DFT results

Q: What does PBE+U give for cubic Gd4Os7Ge6 [Im-3m]?
A: The a-axis lattice constant is 8.430 angstrom.

Q: What does GGA-PBE give for tetragonal PbSrTa2O6 [P4/mmm]?
A: The V/N is 13.5 Å3/atom.